formula & symmetry & method & remark & result \\
\hline
PuFeC$_{2}$ & P4/nmm & r2SCAN & - & absorption of a small sphere in water (400 to 700 nm) 15 μm²/μm³; absorption of a small sphere in water (700 to 1350 nm) 4.4 μm²/μm³ \\
CsCuMnBr$_{6}$ & P1 & r2SCAN+U+rVV10 & - & nearest neighbours (Cu–Br) 2.41 Å; nearest neighbours (Mn–Br) 2.43 Å; nearest neighbours (Cs–Br) 3.57 Å \\
Tl$_{2}$SbOF$_{5}$ & I4mm & r2SCAN+rVV10 & - & distance to the next valence band 0.00 eV \\
HfMnSb2 & P-3m1 & r2SCAN & - & mean interband ε2 from 800 to 2500 nm 17 \\
Y$_{3}$Cu$_{4}$Zn$_{4}$ & Immm & r2SCAN & - & interband ε2 (0.5 eV) 112; interband ε2 (0.75 eV) 61; interband ε2 (1 eV) 38; interband ε2 (1.25 eV) 31; interband ε2 (1.5 eV) 23; interband ε2 (2 eV) 13 \\
VFe$_{6}$Si$_{5}$ & Immm & r2SCAN & - & log moment slope with log volume 6.15; hydrostatic bulk modulus 243 GPa \\
Zr$_{2}$CoIr$_{3}$Si$_{4}$ & P-4m2 & r2SCAN & - & interband ε2 (0.5 eV) 56; interband ε2 (0.75 eV) 34; interband ε2 (1 eV) 24; interband ε2 (1.25 eV) 22; interband ε2 (1.5 eV) 22; interband ε2 (2 eV) 20 \\
BaNiIn$_{4}$ & Cmcm & r2SCAN & - & formation energy -0.39 eV per atom \\
Sr$_{3}$Pd$_{2}$Au$_{2}$Ge$_{4}$ & Immm & r2SCAN & metallic, and in good metals electrons carry most of the heat & bulk over shear modulus 2.56; longitudinal sound speed 3.78 km/s; transverse sound speed 1.92 km/s; mean sound speed 2.15 km/s; Debye temperature 226 K; minimum lattice thermal conductivity 0.53 W/(m K) \\
La$_{2}$RuAu & Amm2 & r2SCAN & - & nearest neighbours (La–Ru) 2.35 Å; nearest neighbours (Ru–Au) 3.13 Å \\
V4C2SbS & P-6m2 & r2SCAN & - & elastic constant (C11) 264 GPa; elastic constant (C12) 114 GPa; elastic constant (C13) 81.1 GPa; elastic constant (C33) 275 GPa; elastic constant (C44) 61.3 GPa \\
Ti2PtGa & P4/mmm & r2SCAN & - & mean Bader charge (Ti) 1.24 e; mean Bader charge (Pt) -1.97 e; mean Bader charge (Ga) -0.50 e \\
Zr2Co3Ru & P63/mmc & r2SCAN & - & log moment slope with log volume 1.79; hydrostatic bulk modulus 166 GPa \\
AgTlAt$_{2}$ & I4/mcm & r2SCAN+rVV10 shifted to the HSE06 gap & - & refractive index at long wavelengths 2.73; electronic permittivity 7.48; refractive index at 589 nm 3.10; birefringence at long wavelengths 0.040; birefringence at 589 nm 0.052; onset of direct absorption at 1 per μm 1.98 eV \\
Hf$_{2}$Fe$_{3}$Ge & R-3m & r2SCAN & - & formation energy -0.37 eV per atom \\
CrMn2 & P-3m1 & r2SCAN & - & absorption of a small sphere in water (400 to 700 nm) 15 μm²/μm³; absorption of a small sphere in water (700 to 1350 nm) 11 μm²/μm³ \\